At the r2SCAN level, a Ga atom (bonded to 4 O; 2.38 Å from the defect) at interstitial H (charge -1; as H on metal; nearest metals Zn at 1.7 Å, In at 2.0 Å, Ga at 2.4 Å, Zn at 3.0 Å and Ga at 3.1 Å) in InGaZnO4 quenched into the amorphous state at 3 K ps⁻¹ (remark: not checked against measurements; a learned potential made the glass; usually not the lowest form at this charge; without the cell's charged background, about 0.2 eV higher per unit of positive charge; with the core hole its sign may differ) shows an initial-state Ga 1s core-level shift (CLS) from the mean Ga binding energy in the defect-free film of -0.16 eV and an initial-state gallium 1s core-electron binding energy minus that of the same atom without the defect of -0.31 eV.